Calculated properties

GGA-PBEsol run on amorphous SiO2 with 4.1 OH per nm², band of the antisymmetric N-C stretch of CH3 bonded to N (mixed with the rock of CH3 bonded to N; one mode per cell) at the reacting site before the step O-H* + (O)2Hf(C5H5)(NMe2)* → (O)3Hf(C5H5)* + HNMe2 (earlier: HfCp(NMe2)3 binds at O-H and loses NMe2 as HNMe2, then the grafted group loses NMe2 as HNMe2 to another O-H), 1.5 nm² cell (remark: not checked against measurements; one small patch, and a learned potential made the glass) finished: IR intensity per cell with the field normal to the surface = 2.5 km/mol